Calculated properties

Compound	Space group	System	Functional	Remark	Step formation energy E_step per unit cell along the step [meV]	Formation energy per unit length of step edge [meV/Å]
cobalt disilicide (CoSi2)	-	A-type step on the (111) surface, fluorite structure, unreconstructed, terrace ending in a whole Si-Co-Si layer, one layer high, from the vicinal (113) surface with terraces 5.4 Å wide, second lowest-energy edge termination in PBEsol at midway chemical potentials, whose least coordinated atom is Si with 5 neighbours, stoichiometric	RPBE on rescaled PBEsol geometries	the same calculation in r2SCAN+rVV10 missed its lab check	1001	263.0
titanium(III) nitride (TiN)	Fm-3m, No. 225	[010] step on the (100) surface, unreconstructed, one layer high, from the vicinal (501) surface with terraces 10.5 Å wide	PBEsol	the same calculation in r2SCAN+rVV10 missed its lab check	1028	244.2